| Compound | Space group | Method | Remark | Energy of mixing from MgGa2GeN4 and MgAl2GeN4 in the Amm2 structure [meV/atom] |
|---|---|---|---|---|
| MgAlGaGeN4 | Ima2 | HSE06 hybrid DFT | doubtful: it includes the strain energy of another functional's geometry | 0.196 |